Computed values

| crystal | symmetry | system | theory | remark | result |
|---|---|---|---|---|---|
| monoclinic Ba$_3$In$_2$P$_4$ | C2/c, No. 15 | CB electrons | HSE06+SOC | - | Seebeck coefficient at 900 K (doping 1e+18 per cm³) -719 μV/K; Seebeck coefficient at 900 K (doping 1e+19 per cm³) -521 μV/K; Seebeck coefficient at 900 K (doping 1e+20 per cm³) -326 μV/K; Seebeck coefficient at 900 K (doping 1e+21 per cm³) -143 μV/K |
| rhombohedral SrTiO$_3$ | R$\bar{3}$c, No. 167 | hole-type charge carriers | HSE06+SOC | - | Seebeck coefficient at 900 K (doping 1e+18 per cm³) 849 μV/K; Seebeck coefficient at 900 K (doping 1e+19 per cm³) 651 μV/K; Seebeck coefficient at 900 K (doping 1e+20 per cm³) 452 μV/K; Seebeck coefficient at 900 K (doping 1e+21 per cm³) 254 μV/K |
| monoclinic Sr$_2$HfSnO$_6$ | P2$_1$/c, No. 14 | CB electrons | r²SCAN+SOC | - | Seebeck coefficient at 900 K (doping 1e+18 per cm³) -606 μV/K; Seebeck coefficient at 900 K (doping 1e+19 per cm³) -411 μV/K; Seebeck coefficient at 900 K (doping 1e+20 per cm³) -237 μV/K; Seebeck coefficient at 900 K (doping 1e+21 per cm³) -106 μV/K |
| Al2GeSe | I-42d | electrons | HSE06+SOC | - | Seebeck coefficient at 900 K (doping 1e+18 per cm³) -610 μV/K; Seebeck coefficient at 900 K (doping 1e+19 per cm³) -413 μV/K; Seebeck coefficient at 900 K (doping 1e+20 per cm³) -226 μV/K; Seebeck coefficient at 900 K (doping 1e+21 per cm³) -93 μV/K |
| triclinic CsSnSe$_3$ | P$\bar{1}$, No. 2 | CB electrons | r²SCAN+SOC | - | Seebeck coefficient at 900 K (doping 1e+18 per cm³) -626 μV/K; Seebeck coefficient at 900 K (doping 1e+19 per cm³) -429 μV/K; Seebeck coefficient at 900 K (doping 1e+20 per cm³) -241 μV/K; Seebeck coefficient at 900 K (doping 1e+21 per cm³) -93 μV/K |
| orthorhombic Cu$_2$SiS$_3$ | Imm2, No. 44 | CB electrons | r²SCAN+SOC | The undoped crystal's own electrons and holes change the coefficient by 10 μV/K or more up to 10¹⁹ per cm³ at 600 K and up to 10²⁰ at 900 K, and the second set's often at heavier doping and lower temperature too. Those values hang on the gap, and on giving electrons and holes the same relaxation time. r2SCAN usually makes a gap too narrow. HSE06 gives these bands a gap of 1.14 eV | Seebeck coefficient at 900 K (doping 1e+18 per cm³) -156 μV/K; Seebeck coefficient at 900 K (doping 1e+19 per cm³) -212 μV/K; Seebeck coefficient at 900 K (doping 1e+20 per cm³) -251 μV/K; Seebeck coefficient at 900 K (doping 1e+21 per cm³) -105 μV/K |
| WMoS4 | P-6m2 | electrons | HSE06+SOC | - | Seebeck coefficient at 900 K (doping 1e+18 per cm³) -704 μV/K; Seebeck coefficient at 900 K (doping 1e+19 per cm³) -507 μV/K; Seebeck coefficient at 900 K (doping 1e+20 per cm³) -314 μV/K; Seebeck coefficient at 900 K (doping 1e+21 per cm³) -147 μV/K |
| hexagonal Li$_2$Sb | P$\bar{6}$2c, No. 190 | CB electrons | HSE06+SOC | - | Seebeck coefficient at 900 K (doping 1e+18 per cm³) 10 μV/K; Seebeck coefficient at 900 K (doping 1e+19 per cm³) 10 μV/K; Seebeck coefficient at 900 K (doping 1e+20 per cm³) 11 μV/K; Seebeck coefficient at 900 K (doping 1e+21 per cm³) 4 μV/K |
| orthorhombic Ga(NH$_3$)F$_3$ | Aem2, No. 39 | CB electrons | HSE06+SOC | - | Seebeck coefficient at 900 K (doping 1e+18 per cm³) -555 μV/K; Seebeck coefficient at 900 K (doping 1e+19 per cm³) -358 μV/K; Seebeck coefficient at 900 K (doping 1e+20 per cm³) -172 μV/K |
| Ca2MgAl2Si3O12 | P1 | holes | r²SCAN+SOC | The holes are so heavy that they may hop rather than move in bands, which the calculation assumes | Seebeck coefficient at 900 K (doping 1e+18 per cm³) 871 μV/K; Seebeck coefficient at 900 K (doping 1e+19 per cm³) 673 μV/K; Seebeck coefficient at 900 K (doping 1e+20 per cm³) 474 μV/K; Seebeck coefficient at 900 K (doping 1e+21 per cm³) 275 μV/K |
| tetragonal Sr$_2$CuInO$_3$S | P4/nmm, No. 129 | CB electrons | HSE06+SOC | - | Seebeck coefficient at 900 K (doping 1e+18 per cm³) -469 μV/K; Seebeck coefficient at 900 K (doping 1e+19 per cm³) -274 μV/K; Seebeck coefficient at 900 K (doping 1e+20 per cm³) -104 μV/K |
| rhombohedral CaZn(CO$_3$)$_2$ | R$\bar{3}$, No. 148 | CB electrons | r²SCAN+SOC | - | Seebeck coefficient at 900 K (doping 1e+18 per cm³) -651 μV/K; Seebeck coefficient at 900 K (doping 1e+19 per cm³) -454 μV/K; Seebeck coefficient at 900 K (doping 1e+20 per cm³) -259 μV/K; Seebeck coefficient at 900 K (doping 1e+21 per cm³) -95 μV/K |
| triclinic Sr$_2$BiV$_3$O$_{11}$ | P$\bar{1}$, No. 2 | hole-type charge carriers | HSE06+SOC | The holes are so heavy that they may hop rather than move in bands, which the calculation assumes | Seebeck coefficient at 900 K (doping 1e+18 per cm³) 737 μV/K; Seebeck coefficient at 900 K (doping 1e+19 per cm³) 539 μV/K; Seebeck coefficient at 900 K (doping 1e+20 per cm³) 339 μV/K; Seebeck coefficient at 900 K (doping 1e+21 per cm³) 133 μV/K |
| orthorhombic Bi$_3$GaO$_6$ | Cmc2$_1$, No. 36 | hole-type charge carriers | HSE06+SOC | - | Seebeck coefficient at 900 K (doping 1e+18 per cm³) 839 μV/K; Seebeck coefficient at 900 K (doping 1e+19 per cm³) 640 μV/K; Seebeck coefficient at 900 K (doping 1e+20 per cm³) 442 μV/K; Seebeck coefficient at 900 K (doping 1e+21 per cm³) 248 μV/K |
| triclinic Ba$_3$WO$_6$ | P$\bar{1}$, No. 2 | hole-type charge carriers | r²SCAN+SOC | - | Seebeck coefficient at 900 K (doping 1e+18 per cm³) 810 μV/K; Seebeck coefficient at 900 K (doping 1e+19 per cm³) 612 μV/K; Seebeck coefficient at 900 K (doping 1e+20 per cm³) 414 μV/K; Seebeck coefficient at 900 K (doping 1e+21 per cm³) 216 μV/K |
| orthorhombic RuBr$_3$ | Pmmn, No. 59 | hole-type charge carriers | HSE06+SOC | - | Seebeck coefficient at 900 K (doping 1e+18 per cm³) -170 μV/K; Seebeck coefficient at 900 K (doping 1e+19 per cm³) 567 μV/K; Seebeck coefficient at 900 K (doping 1e+20 per cm³) 438 μV/K; Seebeck coefficient at 900 K (doping 1e+21 per cm³) 239 μV/K |